Computed values

formula, symmetry, method, remark, energy of mixing from LaAg2Zn2 and LaAg2In2 in the I4/mmm structure [meV/atom]
orthorhombic La₂Ag₄Zn₃In, "Amm2, orthorhombic", HSE06, doubtful: the cell and its end members may not have kept one structure, 0.376